| crystal | system | theory | remark | only stable charge state within the gap of amorphous InGaZnO4 [e] |
|---|---|---|---|---|
| oxygen vacancy with incorporated chlorine near the interface between amorphous SiO2 and the amorphous InGaZnO4 beneath it | 5.6 Å into the amorphous SiO2 from interface 1 | DFT-HSE06 | one site in one model; shallow levels aren't counted | 1 |
| substitutional C on an O site near the amorphous HfO2/amorphous InGaZnO4 interface | 6.1 Å into the amorphous InGaZnO4 from interface 1 | HISS | one site in one model; shallow levels aren't counted; includes a wider rearrangement of the stack | 6 |
| substitutional Al on an Ga site near the amorphous Al2O3/amorphous InGaZnO4 interface | 4.0 Å into the amorphous InGaZnO4 from interface 1, at a site bonded to 4 O | DFT-r2SCAN | one site in one model; shallow levels aren't counted | 0.00 |